Calculations on an O atom (bonded to 1 In and 2 Ga; 2.86 Å from the defect) at an O vacancy holding one H (charge +1; as H on metal; the missing O was bonded to 2 In, 1 Ga and 1 Zn; nearest metals Ga at 1.8 Å, In at 2.1 Å, Zn at 2.5 Å, In at 2.5 Å and In at 3.6 Å) in a-InGaZnO (In:Ga:Zn = 2:3:1) with r2SCAN (remark: not checked against measurements; a learned potential made the glass; without the cell's charged background, about 0.2 eV higher per unit of positive charge; with the core hole its sign may differ) yield an initial-state O 1s binding energy relative to the average for oxygen in the defect-free film of 0.03 eV and an initial-state ΔBE(O 1s) vs. the same atom without the defect of 0.07 eV.

Calculations on the gas-phase dissociation BH(OEt)⁻ → B(OEt) + H⁻ with ωB97M-V//ωB97X-D3(BJ) (remark: not checked against measurements) yield a 0 K dissociation energy of 1.63 eV.

With transition-state theory on rev-vdW-DF2//r2SCAN+rVV10, we obtain for the etch step *Zr + *OH + HF(g) → *Zr-F + H2O(g) (HF turning OH into H2O; once the site has reacted with 1 HF) on bare monoclinic ZrO2(001) (1.07 nm² cell) (remark: not checked against measurements; a barrierless path may exist; a lower path may exist; the products lie above the transition state; the surface is metastable, as it has a lower form) a log10 of the rate per vacant site in s⁻¹ for barrier crossing from the gas phase, 1 Torr and 250 °C of 4.2, a log10 of the rate per vacant site in s⁻¹ for barrier crossing from the gas phase, 1 Torr and 600 °C of 3.6, a log10 of the surface reaction rate constant in s⁻¹ at 25 °C, from the adsorbed state of 4.1, a log10 of the surface reaction rate constant in s⁻¹ at 250 °C, from the adsorbed state of 7.8 and a log10 of the surface reaction rate constant in s⁻¹ at 600 °C, from the adsorbed state of 9.9.

With HSE06 on r2SCAN geometries, we obtain for a Ga atom (bonded to 4 O at 1.78 to 1.95 Å) in amorphous Ga2O3 (a-Ga2O3) (defect-free, melt-quenched sample 2) (remark: such values missed their lab check; a learned potential made the glass) a ⁷¹Ga C_Q of 25.1 MHz.

Calculations on the first intermediate in the aqueous cleavage of the Si-Sn bond of Si(OH)3-SnH3 (a cluster model of SiGeSn) by water (3 further explicit waters, in pure water, associative path; at this point: adduct) with ωB97M-V/SMD//B3LYP-D4 yield a Si-Sn Wiberg bond order (bond to the leaving group) of 0.69, an IAO partial charge of the central Si of 1.61 e and a charge of the departing Sn atom in the intrinsic atomic orbital basis of 0.17 e.

With r2SCAN, we obtain for Cl on O's site in amorphous In-Ga oxide (In:Ga = 1:5) (at an O site originally bonded to Ga at 1.91 Å, Ga at 2.06 Å, Ga at 2.07 Å, In at 2.33 Å) (remark: a learned potential made the glass; not checked against measurements; one site in one model; includes a lasting rearrangement of the glass) a ΔE for filling V_O with ½Cl2 (q = 0 → +1, E_F = E_CBM, negative if favorable) of -2.16 eV and a ΔE for filling V_O with ½Cl2 (q = +2 → +1, E_F = E_CBM, negative if favorable) of -2.01 eV.

Calculations on the reaction O-[C3H9Si]* + Hf(MeCp)2Me2 → O-Hf(MeCp)2Me* + [C3H9Si]Me (Hf(MeCp)2Me2 = dimethylbis(methylcyclopentadienyl)hafnium) at a full inhibitor layer of (dimethylamino)trimethylsilane (bound by SiMe3(NMe2) + H* → SiC3H9* + C2H7N; 2.5 per nm²) on a-HfO2 with an OH site density of 6.7 sites/nm² (A = 1.19 nm² per cell) with r2SCAN+rVV10 (remark: not checked against measurements; from a constrained structure, not a true saddle; one patch of a glass that a learned potential made) yield an E_TS relative to the separated reactants of 3.00 eV and an activation energy E_a referenced to the adsorbed state of 3.74 eV.

Calculations on the reaction Al(N(CH3)2)(EtCp)* → Al(N(CH3)2)* + (EtCp)* on Al-terminated RuAl(100) with rev-vdW-DF2 (remark: this method missed its lab check) yield an E_a from the adsorbed reactant of 0.57 eV.

With r2SCAN-D4/SMD//B3LYP-D4, we obtain for the aqueous cleavage of the V-O bond of VO(OH)2-OVO(OH)2 (a cluster model of V2O5) by H3PO4 (3 further explicit waters, etchant at 1 mol/L, a path on which the metal first binds the new group) (remark: this method missed its lab check; the metal has fewer neighbors than in many solids, so may react far more easily than its film; the metal may hold too few waters; ωB97M-V's barriers on metals are below measured ones; forms with a further bridge, which can be much lower, were left out) a ΔG‡(25 °C, largest rise from reactants or any earlier minimum) of 51.9 kJ mol⁻¹ and a log10 of the Eyring rate constant per bond (s⁻¹) at 25 °C and 1 M etchant of 3.7.

With r2SCAN, we obtain for cubic C (Fd-3m) (pure shear stress on the (110) plane in the [1-10] direction) (remark: not checked against measurements; another distortion may set in much earlier) an engineering shear strain γ_m corresponding to the stress maximum of 40.2 %.

With r2SCAN, we obtain for an O atom (bonded to 4 In; 3.13 Å from the defect) at an O vacancy holding one H (charge +1; as H on metal; the missing O was bonded to 4 In; nearest metals In at 2.2 Å, In at 2.2 Å, In at 2.3 Å, In at 2.3 Å and In at 3.4 Å) in amorphous In-Ga-Zn oxide (In:Ga:Zn = 10:1:1) (remark: not checked against measurements; a learned potential made the glass; without the cell's charged background, about 0.2 eV higher per unit of positive charge; with the core hole its sign may differ) an initial-state O 1s binding energy relative to the average for oxygen in the defect-free film of 0.50 eV and an initial-state ΔBE(O 1s) vs. the same atom without the defect of 0.11 eV.

With r2SCAN+rVV10, we obtain for the removal of one surface atom as H2O(g) on α-SiO2(0001) (quartz, bare siloxane termination + 7.0 adsorbed HF per nm²) (surface area of 1.44 nm² per cell) (remark: not checked against measurements; a rebuilt layer, which a real surface needn't reach; an upper bound) an E_removal (easiest site found, any ligands from the surface) of 0.25 eV.

With transition-state theory on HSE06-D3(BJ)//r2SCAN+rVV10, we obtain for MoCl5 adsorbed on a full inhibitor layer of acetic acid (bound by AcOH + OH* → C2H3O2* + H2O; 5.6 per nm²) on Cu2O(100) with 5.6 bridging OH per nm² (a model of copper's native oxide) (1.43 nm² cell) (remark: not checked against measurements; its electronic state is in doubt; with estimated vibrations) an activation energy for molecular desorption from the Arrhenius equation at 400 °C of 0.75 eV, a common logarithm of k_des in s⁻¹ for the molecularly adsorbed species leaving intact at 250 °C of 9.5, a common logarithm of k_des in s⁻¹ for the molecularly adsorbed species leaving intact at 400 °C of 11.1 and a common logarithm of k_des in s⁻¹ for the molecularly adsorbed species leaving intact at 550 °C of 12.1.

Calculations on an In atom (bonded to 5 O; 3.26 Å from the defect) at an O vacancy holding two H (charge 0; as two H on metals; the missing O was bonded to 1 In, 1 Ga and 1 Zn; nearest metals Ga at 1.8 Å, Zn at 2.2 Å, In at 2.3 Å, Zn at 2.8 Å and Ga at 3.6 Å) in amorphous InGaZnO4 (a-InGaZnO4) with HSE06 on r2SCAN geometries (remark: such values missed their lab check, which had only other elements; a learned potential made the glass; includes a lasting rearrangement of the glass) yield a nuclear quadrupole interaction constant C_Q(¹¹⁵In) of -314 MHz.

With HSE06-D3//r2SCAN+rVV10, we obtain for CoCp(CO)2 adsorbed on Si(111), with one H on each top Si atom (coverage 0.87 per nm², intact) (remark: not checked against measurements) a binding energy to the surface (negative if bound) of -0.49 eV.

Calculations on the ionizing collision of an electron with a free IrFCl2 molecule producing IrFCl + Cl⁺ + 2e with B2GP-PLYP-D3(BJ)//ωB97X-D3(BJ) (remark: not checked against measurements) yield a minimum energy thermochemically required for the reaction at 0 K of 15.39 eV.